Simulation summary

cobalt disilicide (#225), isolated 1.77 nm thick (100) slab, conduction along [011] at 300 K, decomposed by atomic-sphere projection, 13 layers of atoms, each face ending in silicon | DFT-r2SCAN | share of the ballistic conductance (layer 7 from the top, Si) 2.9 %
heavily antimony-doped 3C-SiC (F-43m, doping concentration 3.0×10²¹ cm⁻³, 6.25% Si-site substitution), neutral dopants arranged periodically, fixed undoped r2SCAN cell, without spin-orbit interaction | HSE06 on r²SCAN geometries (remark: not checked against measurements) | band velocity relative to the undoped band's (corrected for the array's band folding, at the Fermi surface) 1.01 | spectral weight kept by the unfolded band (at the Fermi surface) 99 % | share of the band on Sb (at the Fermi surface) 14 % | share of the band on the replaced atom before doping (at the Fermi surface) 4.7 %